First-principles data

## TaFe4In (F-43m), neutral In-on-Ta antisite, 24-atom cell, from the pure elements
hybrid DFT (HSE06) results
remark: doubtful: it includes the strain energy of another functional's geometry
formation enthalpy: 0.65 eV

## SrPt2GaAl (I-4m2), Au substituting for Pt, 1 in 10
DFT (r2SCAN) results
ΔE_sub: 0.81 eV

## IrNiSe4 (C2/m, No. 12), selenium-site sulfur (next to 2 Ir and 1 Ni), 1 out of 24
rev-vdW-DF2 results
remark: doubtful: it includes the strain energy of another functional's geometry
ΔE_sub: -0.39 eV

## WCrB (Immm, No. 71), neutral vacant tungsten site, 30 atoms per supercell, pure elements as reference
DFT (r2SCAN) results
formation enthalpy: 4.06 eV